Simulation summary

Calculations on Re₃Bi/ZrO₂ with r²SCAN (remark: a learned potential made the glass) yield a work function of the parted electrode of 4.089 eV and a unrelaxed work of separation of 0.190 J/m².
Calculations on largely disordered RuSc/ZrO₂, interfacial oxygen 2 nm⁻² with r²SCAN (remark: a learned potential made the glass) yield a work function of the parted electrode of 3.424 eV and a unrelaxed work of separation of 4.970 J/m².
With r²SCAN, we obtain for largely disordered SrTi on amorphous ZrO2 (remark: a learned potential made the glass) a work function of the parted electrode of 2.741 eV and a unrelaxed work of separation of 3.944 J/m².
Calculations on Al₃Co/ZrO₂ with r²SCAN (remark: a learned potential made the glass) yield a work function of the parted electrode of 4.117 eV and a unrelaxed work of separation of 1.937 J/m².
Calculations on largely disordered LaNb/ZrO₂, interfacial oxygen 7 nm⁻² with r²SCAN (remark: a learned potential made the glass) yield a work function of the parted electrode of 2.850 eV.
Calculations on crystalline Ni/HfSiO₄, interfacial oxygen 4.5 nm⁻² with r²SCAN (remark: a learned potential made the glass) yield a work function of the parted electrode of 6.007 eV and a unrelaxed work of separation of 1.489 J/m².
With r²SCAN, we obtain for crystalline Pd3Zr on amorphous ZrO2 with 2 O/nm² between them (remark: a learned potential made the glass) a work function of the parted electrode of 4.669 eV and a unrelaxed work of separation of 3.480 J/m².
Calculations on crystalline PdTi/HfO₂, interfacial oxygen 2 nm⁻² with r²SCAN (remark: a learned potential made the glass) yield a work function of the parted electrode of 4.185 eV and a unrelaxed work of separation of 3.432 J/m².
With r²SCAN, we obtain for crystalline Sc₃Zr/HfO₂, interfacial oxygen 4.5 nm⁻² (remark: a learned potential made the glass) a work function of the parted electrode of 3.288 eV and a unrelaxed work of separation of 4.183 J/m².
With r²SCAN, we obtain for crystalline Ru3Ta on amorphous Al2O3 with 2 O/nm² between them (remark: a learned potential made the glass) a work function of the parted electrode of 4.974 eV and a unrelaxed work of separation of 2.113 J/m².
Calculations on IrSc/HfO₂ with r²SCAN (remark: a learned potential made the glass) yield a work function of the parted electrode of 3.102 eV and a unrelaxed work of separation of 3.710 J/m².
With r²SCAN, we obtain for crystalline Mo₃W/ZrO₂, interfacial oxygen 2 nm⁻² (remark: a learned potential made the glass) a work function of the parted electrode of 4.902 eV and a unrelaxed work of separation of 2.797 J/m².
With r²SCAN, we obtain for HfMg on amorphous HfO2 (remark: a learned potential made the glass) a work function of the parted electrode of 3.498 eV and a unrelaxed work of separation of 2.449 J/m².
Calculations on Hf₃Fe/Al₂O₃ with r²SCAN (remark: a learned potential made the glass) yield a work function of the parted electrode of 3.476 eV and a unrelaxed work of separation of 3.398 J/m².
With r²SCAN, we obtain for crystalline MoN on amorphous HfSiO4 with 2 O/nm² between them (remark: a learned potential made the glass) a work function of the parted electrode of 4.668 eV and a unrelaxed work of separation of 2.027 J/m².
Calculations on IrTi/Al₂O₃ with r²SCAN (remark: a learned potential made the glass) yield a work function of the parted electrode of 3.563 eV and a unrelaxed work of separation of 2.646 J/m².